CaSnF6 (Fm-3m) by DFT-r2SCAN => static dielectric constant κ 4.4